| Compound | Case | Theory | Remark | Quadrupole coupling C_Q of ⁷¹Ga [MHz] | Field-gradient asymmetry η |
|---|---|---|---|---|---|
| amorphous InGaZnO4 generated with a cooling rate of 3 K/ps | Ga atom (with a share of the trapped electrons; neighbours O at 1.94, 1.94 and 1.96 Å; nearest metal Zn at 2.44 Å; 1.39 Å from the defect) at an O vacancy (charge 0; the missing O was bonded to 1 Ga and 2 Zn; nearest metals Ga at 1.4 Å, Zn at 1.8 Å, Zn at 1.9 Å, Ga at 2.9 Å and Ga at 3.0 Å) | r2SCAN | such values missed their lab check; a learned potential made the glass | -22.4 | 0.77 |